GGA-PBEsol gives K2MoO4 [Fd-3m] a calculated smallest direct gap of 4.616 eV.
SCAN predicts that a two-dimensional crystal of Cr2I2ClBr3 (ε_biax = -0.5% in plane) has a largest spin moment on one atom of 3.017 μB.